DFT results

Formula	Space group	System	Functional	Result
In2BP3	I-4m2	-0.5% biaxial strain in the (001) plane	PET-MAD-S 1.6 (machine-learned potential)	mean atomic volume 20.2 Å³/atom
antimony(III) bromide (SbBr₃)	P1̄, no. 2	at 4 GPa	GW (G0W0@HSE06)	calculated min. direct gap 3.079 eV
calcium platinum antimonide (Ca₂Pt₃Sb)	R3̄m, no. 166	-	TM	calculated E_gap 0.00 eV
As₄SiS₈	F4̄3m, no. 216	at 2 GPa	DD-PBE0	calculated min. direct gap 2.216 eV
NaInGeO4	I-4	-	PBEsol	CBM effective mass 0.40 m_e
Zr2MoPd	P4/mmm	-	r2SCAN	electrical resistivity at 300 K 21.8 μΩ-cm
Cu2ZnSnS2Te2	Fmm2	-	HSE06	mean atomic volume 24.3 Å³/atom
MgBeGe₂As₄	I4̄, no. 82	-	r2SCAN	ΔHf -0.27 eV per atom